First-principles data

We ran transition-state theory on HSE06-D3(BJ)//r2SCAN+rVV10 with a CCSD(T) cluster correction on the etch step (*O)3Si(CH3) + H2O(g) → (*O)2Si(CH3)(OH) + *OH (H2O breaking the Si-O back bond) on α-cristobalite SiO2(101) slab terminated by 4.9 single Si–OH groups per nm² of surface (periodic slab with a lateral area of 1.63 nm²) (remark: r2SCAN+rVV10 missed its lab check on barriers) and found that its log10 of the rate constant of crossing the barrier in s⁻¹ (from the adsorbed state, 25 °C) is -26.1, its log10 of the rate constant of crossing the barrier in s⁻¹ (from the adsorbed state, 250 °C) is -9.6 and its log10 of the rate constant of crossing the barrier in s⁻¹ (from the adsorbed state, 600 °C) is -0.9.